Compound; Symmetry; Case; Theory; Remark; Result
cubic NbHfBa2O6; Fm-3m, No. 225; +2% biaxial strain parallel to (111); hybrid DFT (HSE06); -; density of states within about 0.2 eV of the Fermi level 0.188 states/eV per atom
tetragonal RhFeTi4; P4/mmm, No. 123; -1.5% strain along [110], no Poisson relaxation; LAK; -; density of states within about 0.2 eV of the Fermi level 0.688 states/eV per atom
tetragonal Al2ZnLaSi; I4mm, No. 107; -; vdW-DF-C09; -; density of states within about 0.2 eV of the Fermi level 0.485 states/eV per atom
tetragonal Mn2CeBaO6; P4/mmm, No. 123; -; hybrid DFT (HSE06); doubtful: the cell isn't fully relaxed; "density of states within about 0.2 eV of the Fermi level 0.248 states/eV per atom; spin polarisation near the Fermi level 100 %; largest spin moment on one atom 3.134 μB"